Compound & Symmetry & System & Functional & Remark & Result \\
\hline
hydroxylated ($\bar{1}$11) surface of monoclinic ZrO$_{2}$ with 4.5 bridging OH groups per nm² & - & surface Zr atom (bonded to 6 O, and to O of the adsorbate; 1.2 Å below the adsorbate-free surface's top heavy atom) beside intact adsorbed Hf(MeCp)2Me(OMe), surface coverage 0.75 nm⁻² & r2SCAN on r2SCAN+rVV10 geometries & - & ground-state Bader charge of Zr 2.71 e; Bader charge of Zr with the core hole (hole charge included) 2.74 e \\
fluorine-passivated Si(100)-2×1 surface with a single F on every dimer atom & - & Zr atom (bonded to 4 N, and to F of the surface) of intact adsorbed Zr(NMe2)4, surface coverage 0.85 nm⁻² & r2SCAN on r2SCAN+rVV10 geometries & at best metastable, as a reacted form is lower & ground-state Bader charge of Zr 2.36 e; Bader charge of Zr with the core hole (hole charge included) 2.28 e; adsorbate Bader electron gain in the core-hole state (overstates charge transfer) 0.15 \\
surface of dried amorphous SiO$_{2}$, with exposed Si atoms under strain and 1.4 free OH per square nanometre & - & Zr atom (bonded to 3 N and 5 C, and to O of the surface) of intact adsorbed ZrCp(NMe2)3, surface coverage 0.69 nm⁻² & r2SCAN on r2SCAN+rVV10 geometries & one small patch, and a learned potential made the glass; the surface is metastable, as it has a lower form; partly dissociated, with a bond stretched by over 18%; at best metastable, as a reacted form is lower & ground-state Bader charge of Zr 2.31 e; Bader charge of Zr with the core hole (hole charge included) 2.17 e; adsorbate Bader electron gain in the core-hole state (overstates charge transfer) 0.22 \\
HZO & Pc & tantalum-vacancy pair (Ta$_{Hf}$–V$_{O}$), polar orthorhombic phase, Hf and Zr in alternate (001) planes, charge +3, on the O site with 2 Hf at 2.13 to 2.25 Å and 2 Zr at 2.13 to 2.26 Å, atom: Zr with 6 O at 2.02 to 2.24 Å, 2.3 Å from the defect & r2SCAN meta-GGA & - & ground-state Bader charge of Zr 2.63 e; change in Zr Bader charge relative to the perfect crystal -0.04 e \\